Calculated properties

TaW2TiSi4 in Pmm2 was studied in r²SCAN, where its ΔE_f equals -0.2 eV atom⁻¹. Zn3HgSeTeS2 in Pmm2 was studied in HSE06, where its ΔE_f equals -0.7 eV atom⁻¹. Within LDA, Pb2SSe2Te in P3m1 (remark: doubtful: it includes the strain energy of another functional's geometry) is found to have a ΔE_f of -0.1 eV atom⁻¹. CdGeBr6 in R-3 was studied in optB88-vdW, where its ΔE_f equals -0.8 eV atom⁻¹. L12 Rh3Zr was studied in LDA, where its ΔE_f equals -0.7 eV atom⁻¹. Within r²SCAN+SOC, BaCdCuAs2 in I-4m2 is found to have a ΔE_f of -0.6 eV atom⁻¹. Within HSE06+D3(BJ), Tl2MgSe4 in R-3m is found to have a ΔE_f of -0.6 eV atom⁻¹. InCuSb in P21/m was studied in PBEsol, where its ΔE_f equals 0.0 eV atom⁻¹.